formula & symmetry & system & functional & result \\
\hline
lutetium trifluoride & Pm$\bar{3}$m & neutral interstitial copper atom ($\mathrm{Cu_{i}}$), 32 atoms per supercell & DFT-PBEsol & total spin magnetic moment of the cell 1 Bohr magnetons \\
ZrMoO$_{4}$ & I4$_{1}$/amd & (110) facet, t$_{film}$ = 8.8 Å & DFT-PBEsol & ionization potential (IP) 3.76 eV \\